At the r²SCAN + a wind-force scattering model level, the migration of a lattice Li atom into a neighboring V_Li site in Al3Li (space group Pm-3m, cubic) (migration path of 4 Å, initial-to-final site vector (1, 0, 0) in crystal coordinates) (remark: this method missed its lab check; the calculated sign isn't robust) shows a wind effective charge–resistivity product K for current along the hop direction (negative if the atom is pushed with the electrons) of -15 micro-ohm cm.
At the PBEsol + a wind-force scattering model level, the migration of a lattice Ti atom into a neighboring V_Ti site in Al3Ti (space group I4/mmm, tetragonal) (D0_22, d = 3.83 Å, Δ(x, y, z) = (0, -1, 0) in fractional coordinates) (remark: the same calculation in r2SCAN missed its lab check; another atom leaves its site on the way; its sign is often wrong in transition metals) shows a wind effective charge–resistivity product K for current along the hop direction (negative if the atom is pushed with the electrons) of -693 micro-ohm cm.
At the PBEsol + a wind-force scattering model level, the impurity-diffusion jump of one aluminum atom into a neighboring tungsten vacancy in W (space group Im-3m, cubic) (migration path of 2.74 Å, initial-to-final site vector (0.5, 0.5, 0.5) in crystal coordinates) (remark: the same calculation in r2SCAN missed its lab check; the calculated sign isn't robust; its sign is often wrong in transition metals) shows a wind effective charge–resistivity product K for current along the hop direction (negative if the atom is pushed with the electrons) of 29 micro-ohm cm.
At the PBEsol + a wind-force scattering model level, the jump of one solute Mn atom into a neighboring Ta vacancy in Ta (space group Im-3m) (2.86 Å jump with fractional vector 0.5, 0.5, 0.5) (remark: the same calculation in r2SCAN missed its lab check; its sign is often wrong in transition metals) shows a wind effective charge–resistivity product K for current along the hop direction (negative if the atom is pushed with the electrons) of 59 micro-ohm cm.
At the r²SCAN + a wind-force scattering model level, the migration of a lattice Al atom into a neighboring V_Al site in Cu2Al3 (space group P-3m1, trigonal) (2.94 Å hop of Al from Wyckoff position 1a to Wyckoff position 2d, jump vector (0.33, 0.67, 0.35) in fractional coordinates) (remark: this method missed its lab check; the calculated sign isn't robust) shows a wind effective charge–resistivity product K for current along the hop direction (negative if the atom is pushed with the electrons) of -15 micro-ohm cm, a product of resistivity and wind effective charge number, K, current along the c axis (negative if the atom is pushed with the electrons) of -4 micro-ohm cm and an electron-wind coefficient K, wind effective charge times resistivity, for current perpendicular to c (negative for a force along the electron flow) of -22 micro-ohm cm.
According to LAK + a wind-force scattering model, the migration of a lattice Al atom into a neighboring V_Al site in Ni2Al3 (space group P-3m1, trigonal) (2.88 Å hop of Al from Wyckoff position 1a to Wyckoff position 2d, jump vector (0.33, 0.67, -0.35) in fractional coordinates) (remark: the same calculation in r2SCAN missed its lab check; its sign is often wrong in transition metals) has a wind effective charge–resistivity product K for current along the hop direction (negative if the atom is pushed with the electrons) of -96 micro-ohm cm.
According to RPBE + a wind-force scattering model, the migration of a lattice W atom into a neighboring V_W site in W5Si3 (space group I4/mcm, tetragonal) (W(4b) → W(4b) jump between equivalent sites, d = 2.47 Å, fractional displacement (0, 0, -0.5)) (remark: the same calculation in r2SCAN missed its lab check; its sign is often wrong in transition metals) has a wind effective charge–resistivity product K for current along the hop direction (negative if the atom is pushed with the electrons) of -145 micro-ohm cm.
According to LAK + a wind-force scattering model, the impurity-diffusion jump of one rhenium atom into a neighboring ruthenium vacancy in Ru (space group P63/mmc, hexagonal) (migration path of 2.64 Å, initial-to-final site vector (0.33, 0.67, 0.5) in crystal coordinates) (remark: the same calculation in r2SCAN missed its lab check; its sign is often wrong in transition metals) has a wind effective charge–resistivity product K for current along the hop direction (negative if the atom is pushed with the electrons) of 203 micro-ohm cm.
At the PBEsol + a wind-force scattering model level, the impurity-diffusion jump of one molybdenum atom into a neighboring copper vacancy in Cu (space group Fm-3m, cubic) (migration path of 2.53 Å, initial-to-final site vector (0, 0.5, 0.5) in crystal coordinates) (remark: the same calculation in r2SCAN missed its lab check; not relaxed in its magnetic state) shows a wind effective charge–resistivity product K for current along the hop direction (negative if the atom is pushed with the electrons) of -989 micro-ohm cm.
According to LAK + a wind-force scattering model, the jump of one host Si atom into a neighboring Si vacancy in Ru2Si (space group Pnma) (3.25 Å jump with fractional vector 0.4, -0.5, 0.2) (remark: the same calculation in r2SCAN missed its lab check; its sign is often wrong in transition metals) has a wind effective charge–resistivity product K for current along the hop direction (negative if the atom is pushed with the electrons) of 145 micro-ohm cm.
According to PBEsol + a wind-force scattering model, the migration of a lattice La atom into a neighboring V_La site in LaSi2 (space group I41/amd, tetragonal) (migration path of 4.07 Å, initial-to-final site vector (0, -0.5, 0.25) in crystal coordinates) (remark: the same calculation in r2SCAN missed its lab check; its sign is often wrong in transition metals) has a wind effective charge–resistivity product K for current along the hop direction (negative if the atom is pushed with the electrons) of -142 micro-ohm cm.
At the LAK + a wind-force scattering model level, the migration of a lattice Co atom into a neighboring V_Co site in CoSi2 (space group Fm-3m, cubic) (migration path of 3.76 Å, initial-to-final site vector (0, 0.5, 0.5) in crystal coordinates) (remark: the same calculation in r2SCAN missed its lab check; its sign is often wrong in transition metals; the jump passes through an intermediate minimum) shows a wind effective charge–resistivity product K for current along the hop direction (negative if the atom is pushed with the electrons) of -514 micro-ohm cm.
According to r²SCAN + a wind-force scattering model, the impurity-diffusion jump of one chromium atom into a neighboring iridium vacancy in Ir (space group Fm-3m, cubic) (migration path of 2.72 Å, initial-to-final site vector (0, 0.5, 0.5) in crystal coordinates) (remark: this method missed its lab check; the calculated sign isn't robust; its sign is often wrong in transition metals) has a wind effective charge–resistivity product K for current along the hop direction (negative if the atom is pushed with the electrons) of 16 micro-ohm cm.
At the RPBE + a wind-force scattering model level, the jump of one solute Mo atom into a neighboring Ag vacancy in Ag (space group Fm-3m) (2.9 Å jump with fractional vector 0, 0.5, 0.5) (remark: the same calculation in r2SCAN missed its lab check; the functionals differ widely; not relaxed in its magnetic state) shows a wind effective charge–resistivity product K for current along the hop direction (negative if the atom is pushed with the electrons) of -343 micro-ohm cm.
At the r²SCAN + a wind-force scattering model level, the impurity-diffusion jump of one zinc atom into a neighboring gold vacancy in Au (space group Fm-3m, cubic) (migration path of 2.92 Å, initial-to-final site vector (0, 0.5, 0.5) in crystal coordinates) (remark: this method missed its lab check) shows a wind effective charge–resistivity product K for current along the hop direction (negative if the atom is pushed with the electrons) of -79 micro-ohm cm.
According to RPBE + a wind-force scattering model, the impurity-diffusion jump of one zirconium atom into a neighboring aluminum vacancy in Al (space group Fm-3m, cubic) (migration path of 2.83 Å, initial-to-final site vector (0, 0.5, 0.5) in crystal coordinates) (remark: the same calculation in r2SCAN missed its lab check) has a wind effective charge–resistivity product K for current along the hop direction (negative if the atom is pushed with the electrons) of -708 micro-ohm cm.
At the RPBE + a wind-force scattering model level, the migration of a lattice Zr atom into a neighboring V_Zr site in ZrAl (space group Cmcm, orthorhombic) (migration path of 3.37 Å, initial-to-final site vector (1, 0, 0) in crystal coordinates) (remark: the same calculation in r2SCAN missed its lab check; the calculated sign isn't robust; its sign is often wrong in transition metals) shows a wind effective charge–resistivity product K for current along the hop direction (negative if the atom is pushed with the electrons) of -2 micro-ohm cm.
According to LAK + a wind-force scattering model, the migration of a lattice Ir atom into a neighboring V_Ir site in IrSi (space group Pnma, orthorhombic) (migration path of 3.04 Å, initial-to-final site vector (0, -0.5, -0.41) in crystal coordinates) (remark: the same calculation in r2SCAN missed its lab check; the crystal distorts easily, so it may depend on the cell; may depend on the cell's size; its sign is often wrong in transition metals) has a wind effective charge–resistivity product K for current along the hop direction (negative if the atom is pushed with the electrons) of 259 micro-ohm cm.
At the RPBE + a wind-force scattering model level, the jump of one host Y atom into a neighboring Y vacancy in Al3Y (space group P63/mmc) (4.29 Å jump with fractional vector 0.33, 0.67, 0.5) (remark: the same calculation in r2SCAN missed its lab check; may depend on the cell's size; its sign is often wrong in transition metals) shows a wind effective charge–resistivity product K for current along the hop direction (negative if the atom is pushed with the electrons) of -274 micro-ohm cm.
At the LAK + a wind-force scattering model level, the jump of one host Si atom into a neighboring Si vacancy in Mo3Si (space group Pm-3n) (4.23 Å jump with fractional vector 0.5, 0.5, 0.5) (remark: the same calculation in r2SCAN missed its lab check; the scattering model may not suit this case; its sign is often wrong in transition metals) shows a wind effective charge–resistivity product K for current along the hop direction (negative if the atom is pushed with the electrons) of 112 micro-ohm cm.
At the LAK + a wind-force scattering model level, the migration of a lattice Mo atom into a neighboring V_Mo site in Mo (space group Im-3m, cubic) (migration path of 2.73 Å, initial-to-final site vector (0.5, 0.5, 0.5) in crystal coordinates) (remark: the same calculation in r2SCAN missed its lab check; its sign is often wrong in transition metals) shows a wind effective charge–resistivity product K for current along the hop direction (negative if the atom is pushed with the electrons) of 64 micro-ohm cm.
According to r²SCAN + a wind-force scattering model, the migration of a lattice Al atom into a neighboring V_Al site in Ni5Al3 (space group Cmmm, orthorhombic) (Al(4j) → equivalent Al site, jump distance 3.28 Å, fractional displacement (0, -0.44, 0), cell with a < b) (remark: this method missed its lab check; its sign is often wrong in transition metals) has a wind effective charge–resistivity product K for current along the hop direction (negative if the atom is pushed with the electrons) of 113 micro-ohm cm.
According to LAK + a wind-force scattering model, the migration of a lattice La atom into a neighboring V_La site in Al2La (space group Fd-3m, cubic) (migration path of 3.52 Å, initial-to-final site vector (0.25, 0.25, 0.25) in crystal coordinates) (remark: the same calculation in r2SCAN missed its lab check; its sign is often wrong in transition metals) has a wind effective charge–resistivity product K for current along the hop direction (negative if the atom is pushed with the electrons) of -154 micro-ohm cm.
According to r²SCAN + a wind-force scattering model, the migration of a lattice Ti atom into a neighboring V_Ti site in TiSi (space group Pnma, orthorhombic) (migration path of 3.19 Å, initial-to-final site vector (-0.35, 0.5, 0.26) in crystal coordinates) (remark: this method missed its lab check; may be far off, as the crystal has few carriers; its sign is often wrong in transition metals) has a wind effective charge–resistivity product K for current along the hop direction (negative if the atom is pushed with the electrons) of -119 micro-ohm cm, a K (= Z_wind·ρ, j ∥ a, negative along the electron flow) of -58 micro-ohm cm, a K (= Z*w·ρ, I ∥ b, negative along the electron flow) of -189 micro-ohm cm and a product of resistivity and wind effective charge number, K, current along the c axis (negative if the atom is pushed with the electrons) of -177 micro-ohm cm.